Relaxed structures from a DFT study of an O vacancy holding one H in amorphous In-Y oxide (In:Y = 5:1)

They can include metastable forms and reference structures, such as a clean host or a free molecule. Learned potentials proposed many of the starting structures, and made any amorphous part.

A periodic cell (HIn50O89Y10, charge +1), relaxed in r2SCAN:
150
Lattice="12.6432 0 0 0 12.6432 0 0 0 12.6432" pbc="T T T"
Y 10.056 3.35 0.058
In 7.008 5.091 0.107
O 10.75 9.357 0.098
O 9.622 1.201 0.161
In 10.184 7.09 0.25
In 0.671 5.45 0.296
O 6.422 12.62 0.292
O 9.085 5.321 0.421
In 4.022 6.091 0.81
O 12.474 7.255 0.839
O 6.21 6.936 0.898
O 2.799 11.917 1.046
In 6.524 1.98 1.14
O 12.043 4.03 1.196
O 2.348 4.542 1.169
O 12.018 0.902 1.306
O 8.943 11.644 1.328
O 4.453 2.164 1.623
In 0.812 2.436 1.604
O 7.433 9.459 1.626
O 1.271 9.667 1.609
In 3.52 9.971 1.638
O 3.415 7.846 1.781
In 0.614 11.784 1.798
In 9.764 9.884 1.975
O 6.674 3.987 2.094
In 6.988 11.497 2.115
O 9.614 7.746 2.165
O 9.731 3.085 2.344
Y 9.97 0.77 2.452
O 7.593 0.958 2.601
In 7.291 7.648 2.596
O 4.973 11.245 2.604
In 3.752 0.388 2.739
In 1.04 7.788 2.667
O 11.352 11.222 2.652
O 1.649 0.792 2.827
O 4.242 5.508 2.979
In 8.264 4.214 3.42
In 5.14 3.57 3.501
O 0.969 3.286 3.557
In 2.267 4.892 3.593
Y 11.453 3.882 3.664
In 4.111 7.499 3.809
O 8.062 6.294 3.947
O 3.309 9.469 3.9
O 5.023 1.503 4.048
O 11.377 1.634 4.134
O 9.512 9.619 4.138
In 10.143 7.457 4.166
O 6.012 8.3 4.254
O 12.221 8.53 4.288
O 6.931 11.452 4.466
In 7.048 1.034 4.617
In 0.667 1.152 4.632
O 11.528 5.944 4.707
In 5.093 10.511 4.67
In 11.443 10.496 4.652
O 6.899 3.326 4.793
O 3.476 12.253 4.846
O 0.426 11.711 4.88
O 9.093 0.404 5.017
O 3.696 3.739 5.04
O 9.613 3.839 4.955
Y 2.168 10.617 5.524
O 1.536 5.502 5.621
H 2.388 6.006 5.803
O 3.824 6.69 5.754
In 8.571 11.007 5.757
In 0.249 7.226 5.897
Y 3.857 1.499 6.026
In 10.262 1.895 5.992
O 11.9 3.542 6.126
O 9.464 6.932 6.132
Y 7.168 7.255 6.051
O 1.52 1.575 6.442
O 6.339 1.355 6.549
In 10.372 5.023 6.513
O 1.656 8.638 6.533
O 4.262 10.167 6.576
O 10.551 10.478 6.596
O 7.973 9.208 6.667
In 4.282 4.906 6.839
In 7.119 3.311 6.936
In 1.116 3.765 7.131
O 6.364 5.271 7.052
In 3.76 8.15 7.262
O 9.129 3.101 7.481
In 9.867 8.468 7.505
O 3.228 3.295 7.638
O 5.826 8.046 7.64
O 1.809 11.413 7.581
O 11.89 7.841 7.724
O 10.958 0.969 7.827
O 8.135 11.73 7.796
O 4.303 0.535 8.018
In 0.562 0.476 8.172
O 1.265 5.645 8.343
In 6.556 0.377 8.406
Y 0.716 9.555 8.496
In 3.685 11.212 8.498
In 10.202 11.692 8.54
O 10.769 5.176 8.56
O 4.109 6.152 8.638
O 8.225 7.188 8.633
O 0.162 2.758 8.692
O 5.988 2.791 8.802
Y 7.121 9.581 8.766
O 2.985 9.142 8.899
In 10.727 2.907 9.033
O 12.223 11.388 9
In 6.164 6.505 9.126
O 9.474 9.69 9.123
O 5.673 11.226 9.311
In 3.886 2.082 9.354
In 12.317 6.443 9.479
O 1.839 0.984 9.82
In 2.623 5.554 9.99
In 9.159 5.877 10.007
O 7.517 0.911 10.191
In 7.39 3.016 10.31
O 9.393 3.707 10.431
O 5.798 8.238 10.392
O 0.595 8.371 10.355
O 2.999 3.577 10.538
O 7.138 5.242 10.5
In 0.925 2.826 10.635
O 3.285 11.052 10.701
O 10.05 11.803 10.831
O 0.66 4.984 10.944
O 10.848 6.648 10.947
Y 3.725 8.738 10.872
O 11.596 2.218 11.081
In 9.46 9.719 11.155
O 4.287 1.104 11.282
O 7.471 10.538 11.265
In 5.275 11.723 11.4
O 2.991 6.815 11.658
O 8.546 7.903 11.737
In 2.28 12.613 11.667
In 11.429 0.319 11.938
In 8.299 12.522 11.86
O 0.384 11.563 12.211
In 6.696 8.735 12.319
Y 0.19 9.235 12.282
O 7.554 3.026 12.37
O 4.979 4.579 12.425
O 1.758 1.962 12.476
In 3.674 2.961 12.491
O 4.828 9.833 12.542

A periodic cell (HIn50O89Y10, charge +1), relaxed in HSE06:
150
Lattice="12.6432 0 0 0 12.6432 0 0 0 12.6432" pbc="T T T"
Y 10.04 3.345 0.059
In 7.003 5.087 0.109
O 10.757 9.374 0.081
O 9.618 1.196 0.164
In 10.159 7.093 0.227
In 0.636 5.425 0.314
O 6.436 12.626 0.285
O 9.081 5.313 0.398
In 4.014 6.109 0.811
O 12.464 7.245 0.816
O 6.242 6.937 0.891
O 2.786 11.914 1.054
In 6.516 1.978 1.153
O 12.034 3.994 1.192
O 2.35 4.607 1.161
O 12.007 0.869 1.306
O 8.95 11.644 1.367
O 4.451 2.15 1.613
In 0.78 2.397 1.611
O 7.422 9.463 1.641
O 1.289 9.645 1.581
In 3.537 9.979 1.635
O 3.489 7.869 1.79
In 0.616 11.76 1.77
In 9.778 9.884 1.972
O 6.676 3.975 2.113
O 9.626 7.756 2.147
In 6.987 11.5 2.109
O 9.733 3.083 2.351
Y 9.96 0.774 2.452
O 7.576 0.952 2.609
In 7.287 7.65 2.596
O 4.971 11.27 2.601
In 3.738 0.398 2.747
In 1.024 7.785 2.652
O 11.386 11.19 2.656
O 1.626 0.762 2.844
O 4.228 5.509 2.997
In 8.27 4.206 3.428
O 0.975 3.294 3.525
In 5.151 3.582 3.524
In 2.268 4.891 3.586
Y 11.461 3.867 3.684
In 4.11 7.508 3.821
O 8.088 6.292 3.923
O 3.325 9.486 3.913
O 5.005 1.518 4.055
O 11.378 1.627 4.148
O 9.52 9.613 4.129
In 10.133 7.447 4.15
O 6.019 8.262 4.256
O 12.212 8.517 4.28
O 6.917 11.45 4.481
In 7.032 1.031 4.622
In 0.651 1.105 4.646
O 11.518 5.944 4.698
In 5.076 10.54 4.669
In 11.444 10.473 4.652
O 6.913 3.313 4.796
O 0.409 11.684 4.946
O 3.477 12.262 4.855
O 9.072 0.413 5.027
O 9.625 3.839 4.955
O 3.711 3.752 5.053
Y 2.18 10.625 5.546
O 1.53 5.519 5.613
H 2.378 6.018 5.794
O 3.809 6.707 5.769
In 8.562 11 5.752
In 0.247 7.24 5.878
Y 3.849 1.512 6.036
In 10.245 1.896 5.993
O 11.907 3.553 6.132
O 9.466 6.935 6.125
Y 7.174 7.253 6.057
O 1.509 1.565 6.438
In 10.382 5.031 6.499
O 1.646 8.651 6.533
O 6.334 1.358 6.556
O 4.266 10.172 6.579
O 10.525 10.472 6.578
O 7.972 9.203 6.671
In 4.273 4.92 6.847
In 7.113 3.31 6.939
O 6.353 5.262 7.029
In 1.107 3.767 7.15
In 3.771 8.166 7.263
O 9.119 3.095 7.468
In 9.867 8.47 7.496
O 3.219 3.301 7.635
O 5.832 8.041 7.643
O 1.827 11.411 7.602
O 11.886 7.832 7.705
O 10.95 0.975 7.821
O 8.139 11.733 7.789
O 4.301 0.546 8.03
In 0.569 0.469 8.179
In 6.56 0.372 8.399
O 1.264 5.628 8.376
O 10.77 5.161 8.544
Y 0.723 9.546 8.488
In 3.695 11.219 8.505
In 10.203 11.686 8.514
O 8.229 7.162 8.627
O 0.156 2.753 8.702
O 4.126 6.138 8.652
O 5.991 2.799 8.808
Y 7.13 9.576 8.76
O 2.991 9.139 8.903
O 12.216 11.379 8.946
In 10.725 2.897 9.018
In 6.172 6.511 9.131
O 9.471 9.687 9.117
O 5.682 11.225 9.304
In 3.888 2.092 9.358
In 12.31 6.438 9.482
O 1.82 0.989 9.837
In 2.634 5.559 10.005
In 9.162 5.835 9.974
O 7.484 0.908 10.195
In 7.38 3.008 10.317
O 0.539 8.373 10.337
O 9.383 3.673 10.411
O 5.838 8.254 10.387
O 2.998 3.577 10.542
O 7.144 5.238 10.496
In 0.921 2.832 10.642
O 3.31 11.072 10.701
O 10.055 11.821 10.82
O 10.824 6.602 10.936
Y 3.781 8.76 10.86
O 0.676 4.988 10.964
O 11.602 2.217 11.093
In 9.466 9.743 11.146
O 4.274 1.112 11.282
O 7.489 10.559 11.279
In 5.29 11.744 11.391
O 3.052 6.851 11.623
O 8.556 7.948 11.747
In 2.289 12.621 11.669
In 8.302 12.534 11.849
In 11.428 0.323 11.936
O 0.388 11.568 12.197
In 6.713 8.754 12.329
Y 0.184 9.219 12.273
O 7.528 3.023 12.373
O 1.758 1.979 12.494
In 3.667 2.974 12.501
O 4.971 4.585 12.459
O 4.848 9.853 12.536
